DFT results

Nb2TiVO8 (space group Imm2), F substituting for O (site 1 of 4), 1 in 24 by HSE06 → density of states within about 0.4 eV of the Fermi level 0.112 states/eV per atom, spin polarisation near the Fermi level 74.67 %, net spin moment of the cell 10 μB, largest spin moment on one atom 2.096 μB
LiMg2InSe4 (space group Ama2) by HSE06 → calculated band gap 2.2 eV
BaCa2Au2 (space group I4/mmm), (100) surface, 7.2 Å film by HSE06 (remark: doubtful: it includes the strain energy of another functional's geometry) → surface energy 0.5 J/m²
beta-Y2Si2O7 (space group C2/m), Fe substituting for Si, 1 in 6 by TM → net spin moment of the cell 4 μB, largest spin moment on one atom 3.061 μB
(11-20) Mg2Cd3S3Se2 surface (space group R3m), d_slab = 4.1 Å by HSE06 → ionization energy 6.6 eV
Mo3VS6Se2 (space group P-6m2) by rVV10 (remark: doubtful: the moment doesn't fit the electron count, so bands are partly filled on this k-mesh) → density of states within about 0.4 eV of the Fermi level 0.127 states/eV per atom, spin polarisation near the Fermi level -10.28 %, largest spin moment on one atom 0.881 μB
Ti5V3C2N2 (space group Cm), silicon replacing carbon (Si_C) (next to 3 Ti and 3 V), on 1 of 4 sublattice sites by HSE06 (remark: doubtful: it includes the strain energy of another functional's geometry) → substitution energy 3.1 eV
Cu2ZnGeTe4 (space group I-42m), Mg substituting for Zn, 1 in 4 by HSE06 (remark: doubtful: it includes the strain energy of another functional's geometry) → substitution energy -0.8 eV
TaAl6 (space group I4/mmm) by PBEsol → volume 16 Å³ per atom
(100) Ta4Mo3 surface (space group C2/m), d_slab = 15.2 Å by PBEsol → surface energy 3.2 J/m²
Co2NiB (space group I-4), (100) surface, 8.4 Å film by r²SCAN → work function 4.5 eV
WTa2Nb4 (space group C2/m) by PET-MAD-S 1.6 (machine-learned potential) → volume 18 Å³ per atom
HfSn2Se6 (space group P-31m), 2D form, N = 2 layers by HSE12s → calculated smallest direct gap 1.298 eV
GaAl7N8 (space group Amm2) by HSE06 → calculated widest gap near the Fermi level 4.361 eV, calculated gap between filled and empty levels 4.361 eV
MgCd2Zn3Te6 (space group Pm), neutral Te vacancy (site 2 of 6), 24-atom cell, from the pure elements by HSE06 → formation energy 3.3 eV
VTc (space group Pm-3m) by HSE12s → calculated band gap 0.0 eV
TiO2(B) (space group C2/m), palladium replacing titanium (Pd_Ti) (5-fold site), on 1 of 12 sublattice sites by r2SCAN+rVV10 (remark: doubtful: it includes the strain energy of another functional's geometry) → substitution energy 9.6 eV
Hf2NbAl (space group Cmcm), neutral niobium on the hafnium site (Nb_Hf), 32-atom simulation cell by HSE06 → density of states within about 0.4 eV of the Fermi level 0.692 states/eV per atom
TeSeO4 (space group Cc), titanium replacing selenium (Ti_Se), on 1 of 4 sublattice sites by PBEsol → substitution energy -6.5 eV
(001) CrRu3 surface (space group Pmmn), d_slab = 9.2 Å by r2SCAN+rVV10 → work function 4.7 eV
(11-20) In5NP3As surface (space group R3m), d_slab = 4.1 Å by HSE06 → electron affinity 3.4 eV
(100) BaZnAlSi2 surface (space group I-4m2), d_slab = 4.4 Å by HSEsol → calculated band gap 0.0 eV
(110) Cu4Zn4Al surface (space group I4/mmm), d_slab = 11.0 Å by r²SCAN → work function 4.4 eV
(010) BaTiO3 surface (space group C2/c), d_slab = 10.8 Å by LDA (remark: doubtful: it includes the strain energy of another functional's geometry) → surface energy 0.8 J/m²